According to r2SCAN+U, triclinic FeF4 [P1, no. 1] has a net moment of 0.27 μB/atom. At the r2SCAN+rVV10 level, rhombohedral Pb2Mg(BO3)2 [R-3m, no. 166] shows a net moment of 0.00 μB/atom. According to r²SCAN, tetragonal MgNiN [P4/mmm, no. 123] has a density of 4.69 g/cm³, an energy above competing phases of 69 meV/atom, a cohesive energy of 4.16 eV/atom and a states at Fermi level of 0.34 per eV per atom. At the r2SCAN+rVV10 level, monoclinic Tl2Cd3Te4 [C2/c, no. 15] shows a shear modulus of 10.1 GPa and a Young's modulus of 27 GPa. According to r²SCAN, hexagonal YPd2Ga3 [P6/mmm, no. 191] has a volume of 17.3 Å³/atom. At the an optimally tuned hybrid (PBE-based) level, orthorhombic Mg3PN [Imma, no. 74] shows a calculated excess of the least direct gap over the band gap, by the optimally tuned hybrid of 0.00 eV, a tuned share of exact exchange at short range of 24.9 % and a spread of the Wannier function that it's tuned on of 3.03 Å². At the r2SCAN+rVV10 level, tetragonal Ba2Zn2TiN4 [P42/mcm, no. 132] shows an energy of formation of -0.83 eV/atom. At the GGA-PBE level, orthorhombic ZrSe2S [Pnma, no. 62] (compare: elements) shows a volume in PBE of 25.13 Å³ per atom and a formation energy in PBE of -1.143 eV per atom. According to r2SCAN+rVV10, rhombohedral CsK(ClO4)2 [R-3m, no. 166] has an energy of formation of -0.81 eV/atom. According to r²SCAN, orthorhombic BaLu2O4 [Cmcm, no. 63] has a density of 8.65 g/cm³, an energy above competing phases of 45 meV/atom and a cohesive energy of 6.64 eV/atom. According to r2SCAN+rVV10, monoclinic CuTe2Cl [P21, no. 4] has an energy of formation of -0.35 eV/atom. According to r2SCAN+U, triclinic NaMn(CO3)2 [P-1, no. 2] has a largest atomic moment of 3.43 μB, a magnetisation of 0.00 T and a lead of parallel spins over the best other order of -8 meV per magnetic atom.